Calculated properties

O-vacancy defect near the interface of an amorphous ZrO$_2$ film on amorphous Al$_2$O$_3$, within a-Al$_2$O$_3$, 4.2 Å beyond interface 2, first shell of 3 Al; HISS (remark: one site in one model; one charge is only metastable; includes a wider rearrangement of the stack; a lower structure may be missing; the same calculation in HSE06 missed its lab check); thermodynamic transition level ε(+2/+1) relative to the valence band maximum of amorphous ZrO$_2$: 6.06 eV
interstitial H atom in the vicinity of the a-ZrO$_2$/a-SiO$_2$ interface, depth of 1.3 Å in amorphous SiO$_2$ from interface 1, 1 O neighbor(s) in charge state +1, 1 Si neighbor(s) in charge state -1; HISS (remark: one site in one model; its depth differs with its charge; the same calculation in HSE06 missed its lab check); thermodynamic transition level ε(+1/-1) relative to the valence band maximum of amorphous ZrO$_2$: 4.37 eV